Compound	System	Method	Remark	Dipolar hyperfine coupling constant of ¹⁸¹Ta (T in A∥ = a_iso + 2T) [MHz]
β-Si3N4	tantalum at an interstitial site, charge 0, spin 1/2, about S6 symmetry, nucleus: Ta with 6 N at 2.44 Å and 6 Si at 2.76 Å, part of the defect and with the most spin	PBEsol on HSE06 geometries	transition-metal guests' couplings missed their lab check; the orbital term is left out, and may be large; the isotropic part lacks core polarization	18.8
diamond cubic Si	tantalum at an interstitial site, charge 0, spin 1/2, about C3v symmetry, nucleus: Ta with 10 Si at 2.45 to 2.81 Å, part of the defect and with the most spin	PBEsol on HSE06 geometries	transition-metal guests' couplings missed their lab check; sensitive to the k-mesh; rough, as it's sensitive to the k-mesh; the orbital term is left out, and may be large; the isotropic part lacks core polarization	11.9